Computed values

## C5H4O3 in P21/c, at 8 GPa
HSE06+D3 results
longest distance from C to its first shell of neighbours: 1.435 Å
change in volume: -23.23 %

## C16H10ZnN4O2 in P-1, at 2 GPa
r2SCAN+D3(BJ) results
longest distance from C to its first shell of neighbours: 1.433 Å
change in volume: -8.819 %

## orthorhombic Sn4CSi3 in Amm2, #38
r2SCAN results
longest distance from C to its first shell of neighbours: 2.385 Å

## triclinic C8H7ClO2Ru in P-1, #2
HSE06+D3 results
longest distance from C to its first shell of neighbours: 1.483 Å

## triclinic C10H16N2O8Pd in P1, #1, at a pressure of 0.5 GPa
rVV10 results
longest distance from C to its first shell of neighbours: 1.502 Å
change in volume: -2.154 %

## triclinic C34H44 in P-1, #2, at a pressure of 1.5 GPa
HSE06+D3 results
longest distance from C to its first shell of neighbours: 1.498 Å
change in volume: -9.128 %

## orthorhombic CS2 in Cmce, #64, at a pressure of 1 GPa
HSE06+D3 results
longest distance from C to its first shell of neighbours: 1.541 Å
change in volume: -15.30 %

## triclinic Sc4CSeS2 in P-1, #2, (001)-plane biaxial strain: -2.4%
r2SCAN results
longest distance from C to its first shell of neighbours: 2.368 Å
strain normal to the (001) plane: 1.582 %

## monoclinic W6Si3C2N in P2, #3, (001)-plane biaxial strain: +1%
r2SCAN results
longest distance from C to its first shell of neighbours: 2.208 Å

## triclinic C8H14O4 in P1, #1, at a pressure of 1.5 GPa
rVV10 results
longest distance from C to its first shell of neighbours: 1.538 Å
change in volume: -7.858 %

## monoclinic SnGeSi7C3 in Cm, #8, (001)-plane biaxial strain: -1.5%
r2SCAN results
longest distance from C to its first shell of neighbours: 2.106 Å
strain normal to the (001) plane: 1.079 %

## monoclinic C3ClN in P21/m, #11, at a pressure of 3 GPa
HSE06+D3 results
longest distance from C to its first shell of neighbours: 1.352 Å
change in volume: -20.28 %

## Sn4SiCGe4 in P1, at 1 GPa
r2SCAN results
longest distance from C to its first shell of neighbours: 1.893 Å
change in volume: -1.364 %

## triclinic C4H6Cl10Ge4 in P-1, #2
HSE06+D3 results
longest distance from C to its first shell of neighbours: 1.097 Å

## C14H14B2N2O12Pt in P-1, at 1.5 GPa
r2SCAN+D3(BJ) results
longest distance from C to its first shell of neighbours: 1.578 Å

## monoclinic LaYFe2CSi2 in Cm, #8, -2.4% uniaxial strain parallel to [010]
r2SCAN results
longest distance from C to its first shell of neighbours: 1.784 Å
mean transverse strain: 0.960 %